Calculated properties

r2SCAN+rVV10 gives CsRbCu2TiO4 [#46] a calculated density of 4.68 g/cm3, an energy relative to competing phases of 106 meV per atom and a cohesion energy of 4.77 eV/atom.
HSE06 gives Mg4ZnO5 [Cmcm] a calculated band gap of 4.6 eV.
r2SCAN+rVV10 gives SrCaNi [P21/m] a net magnetic moment μ of 0.0 Bohr magnetons per atom.
r2SCAN gives MgAl2GeP4(010) [#31] an ionisation energy of 5.7 eV.